First-principles data

[RPBE on rescaled r2SCAN geometries] TiSi (space group Pnma), C trapped at a vacancy of Si, C next to 7 Ti and 2 Si (remark: not checked against measurements): binding energy Eb between the vacancy and the C interstitial (zero-point vibrations omitted, positive if binding is favourable) = 2.13 eV, C–vacancy binding energy (relative to interstitial C, positive for attraction, with r2SCAN ZPE correction) = 2.18 eV
[r2SCAN meta-GGA] Ni2Al3 (space group P-3m1), C trapped at a vacancy of Ni, C next to 4 Al (remark: not checked against measurements): binding energy Eb between the vacancy and the C interstitial (zero-point vibrations omitted, positive if binding is favourable) = 1.11 eV, ZPE-corrected binding energy of interstitial carbon to the vacancy (positive for attraction) = 1.15 eV
[r2SCAN meta-GGA] purple gold (space group Fm-3m), carbon trapped by the gold vacancy, C adjacent to 6 Al (remark: not checked against measurements): binding energy Eb between the vacancy and the C interstitial (zero-point vibrations omitted, positive if binding is favourable) = 2.67 eV, ZPE-corrected binding energy of interstitial carbon to the vacancy (positive for attraction) = 2.72 eV
[RPBE on rescaled r2SCAN geometries] scandium trialuminide (space group Pm-3m), carbon trapped by the scandium vacancy, C coordinated by 4 Al and 1 Sc (remark: not checked against measurements; a site further from the vacancy may bind it more): binding energy Eb between the vacancy and the C interstitial (zero-point vibrations omitted, positive if binding is favourable) = -0.17 eV, C–vacancy binding energy (relative to interstitial C, positive for attraction, with r2SCAN ZPE correction) = -0.16 eV
[r2SCAN+rVV10 on rescaled r2SCAN geometries] Ni3Al (space group Pm-3m), C trapped at a vacancy of Al, C next to 6 Ni (remark: not checked against measurements; run without spin, though r2SCAN would give the crystal moments): binding energy Eb between the vacancy and the C interstitial (zero-point vibrations omitted, positive if binding is favourable) = 0.19 eV, C–vacancy binding energy (relative to interstitial C, positive for attraction, with r2SCAN ZPE correction) = 0.19 eV
[PBEsol on rescaled r2SCAN geometries] iridium monosilicide (space group Pnma), carbon trapped by the silicon vacancy, C adjacent to 4 Ir (remark: not checked against measurements): binding energy Eb between the vacancy and the C interstitial (zero-point vibrations omitted, positive if binding is favourable) = 2.04 eV, C–vacancy binding energy (relative to interstitial C, positive for attraction, with r2SCAN ZPE correction) = 2.06 eV
[r2SCAN meta-GGA] TiAl (space group P4/mmm), C trapped at a vacancy of Ti, C next to 2 Al and 3 Ti (remark: not checked against measurements; run without spin, though r2SCAN would give the crystal moments; a site further from the vacancy may bind it more): binding energy Eb between the vacancy and the C interstitial (zero-point vibrations omitted, positive if binding is favourable) = -0.38 eV, ZPE-corrected binding energy of interstitial carbon to the vacancy (positive for attraction) = -0.37 eV
[PBEsol on rescaled r2SCAN geometries] CoSi (space group P213), C trapped at a vacancy of Si, C next to 7 Co (remark: not checked against measurements): binding energy Eb between the vacancy and the C interstitial (zero-point vibrations omitted, positive if binding is favourable) = 3.24 eV, C–vacancy binding energy (relative to interstitial C, positive for attraction, with r2SCAN ZPE correction) = 3.30 eV
[PBEsol on rescaled r2SCAN geometries] ruthenium monosilicide (space group Pm-3m), carbon trapped by the silicon vacancy, C coordinated by 1 Si and 4 Ru (remark: not checked against measurements): binding energy Eb between the vacancy and the C interstitial (zero-point vibrations omitted, positive if binding is favourable) = 0.98 eV, C–vacancy binding energy (relative to interstitial C, positive for attraction, with r2SCAN ZPE correction) = 0.99 eV
[r2SCAN on rescaled RPBE geometries] nickel (space group Fm-3m), bound vacancy–carbon pair, FM, C coordinated by 6 Ni (remark: not checked against measurements; this functional tends to overestimate metals' moments): binding energy Eb between the vacancy and the C interstitial (zero-point vibrations omitted, positive if binding is favourable) = 0.18 eV, vacancy trapping energy of interstitial carbon (ZPE from RPBE, positive if trapping is favorable) = 0.18 eV
[r2SCAN meta-GGA] ruthenium aluminide (space group Pm-3m), carbon trapped by the aluminum vacancy, C coordinated by 4 Ru and 1 Al (remark: not checked against measurements; the lone vacancy reconstructs, with one Ru atom moved from its own site to a site of Al): binding energy Eb between the vacancy and the C interstitial (zero-point vibrations omitted, positive if binding is favourable) = 1.09 eV, ZPE-corrected binding energy of interstitial carbon to the vacancy (positive for attraction) = 1.12 eV
[r2SCAN+rVV10 on rescaled r2SCAN geometries] dinickel silicide (space group Pnma), carbon trapped by the nickel vacancy, minimum-energy V_Ni site, local environment of C: 3 Ni, 3 Si (remark: not checked against measurements): binding energy Eb between the vacancy and the C interstitial (zero-point vibrations omitted, positive if binding is favourable) = 0.41 eV, C–vacancy binding energy (relative to interstitial C, positive for attraction, with r2SCAN ZPE correction) = 0.44 eV
[r2SCAN meta-GGA] tantalum metal (space group Im-3m), bound vacancy–carbon pair, C adjacent to 6 Ta (remark: not checked against measurements): binding energy Eb between the vacancy and the C interstitial (zero-point vibrations omitted, positive if binding is favourable) = 0.44 eV, ZPE-corrected binding energy of interstitial carbon to the vacancy (positive for attraction) = 0.44 eV
[r2SCAN meta-GGA] nickel monoaluminide (space group Pm-3m), carbon trapped by the nickel vacancy, C coordinated by 1 Ni and 4 Al (remark: not checked against measurements): binding energy Eb between the vacancy and the C interstitial (zero-point vibrations omitted, positive if binding is favourable) = 0.45 eV, ZPE-corrected binding energy of interstitial carbon to the vacancy (positive for attraction) = 0.47 eV
[RPBE on rescaled r2SCAN geometries] TiAl3 (space group I4/mmm), C trapped at a vacancy of Ti, C next to 4 Al and 1 Ti (remark: not checked against measurements; a site further from the vacancy may bind it more): binding energy Eb between the vacancy and the C interstitial (zero-point vibrations omitted, positive if binding is favourable) = -0.40 eV, C–vacancy binding energy (relative to interstitial C, positive for attraction, with r2SCAN ZPE correction) = -0.39 eV